rhombohedral Co1 Fe1 Ni1 Pd1 [#160]; EAM (force field); polycrystalline shear modulus in the Voigt-Reuss-Hill approximation: 51.35 GPa; isotropic Young's modulus in the Voigt–Reuss–Hill (VRH) scheme: 138.6 GPa; C11: 247.7 GPa; C12: 118.7 GPa; C13: 95.83 GPa; C33: 265.6 GPa
orthorhombic As1 Ba1 Ni2 P1 [#67], periodic 2/2 multilayer; GGA-PBE; density ρ: 6.107 g/cm3; average nearest-neighbor distance ⟨d_NN⟩: 2.500 angstrom; a-axis lattice constant: 5.734 angstrom; lattice parameter b: 11.91 angstrom; lattice parameter c: 11.48 angstrom; average distance from P to its 4 nearest neighbors: 2.246 angstrom